{"formula": "a free-standing (100) film of 6 cation layers cut from antipolar orthorhombic (Pbca) ZrO2", "case": "indexed on a 10.1 × 5.3 × 5.1 Å cell, in-plane lattice relaxed, with areas as cut, bare", "xc": "r2SCAN+rVV10", "remark": "not checked against measurements", "⟨d_bond⟩ in cation layer 1 from the surface (both faces averaged) [Å]": 2.088, "⟨d_bond⟩ in cation layer 2 from the surface (both faces averaged) [Å]": 2.149, "⟨d_bond⟩ in cation layer 3 from the surface (both faces averaged) [Å]": 2.155}